Crystal & Space group & Case & Functional & Remark & WF [eV] & experiment \\
\hline
W & - & (111) surface slab, roughly 7 angstroms thick & optB86b-vdW & - & 4.51 & - \\
scandium indium carbide ScIn$_3$C$_3$ & P-6m2 & (11-20)-oriented surface, 9.5 Å slab & r²SCAN & - & 3.55 & - \\
MnCoPdNi & Pmm2 & (110) surface, 6.3 Å film & BLYP & - & 4.21 & - \\
hexagonal VSi$_2$ & - & (0001)-oriented surface, 6.3 Å slab & r²SCAN & doubtful & 4.07 & VSi2 (P6222): work function = 3.2 eV (298 K) \\
WMoSi4 & Cmme & (110) surface, 5.9 Å film & r²SCAN & - & 4.91 & - \\
Ti & P6/mmm & (10-10)-oriented surface, 14.5 Å slab & PBEsol & - & 3.54 & Ti (P63/mmc): work function = 4.33 eV (approximate) \\
Sr & - & (10-10) surface slab, thickness of about 11 Å, with substitution of the outermost Sr by Pb & WC & - & 2.58 & - \\
HfZrCN & R3m & (11-20)-oriented surface, 6.5 Å slab & r²SCAN & - & 3.26 & - \\
manganese niobium arsenide MnNbAs$_2$ & - & (10-10) surface slab, thickness of about 9 Å, with substitution of the outermost As by P & PBE & - & 4.71 & - \\
hafnium zirconium titanium nitride Hf$_2$ZrTi$_2$N$_5$ & I4/mmm & (110)-oriented surface, 4.4 Å slab & PBEsol & - & 2.80 & - \\
Ni-Pt compound NiPt & P-6m2 & (11-20)-oriented surface, 9.5 Å slab & PBE & - & 4.94 & - \\
rhombohedral Bi & R-3m & (11-20)-oriented surface, 9.2 Å slab & PBE & - & 4.07 & Bi (R-3m): work function = 4.4 eV (average over several experimental determinations) \\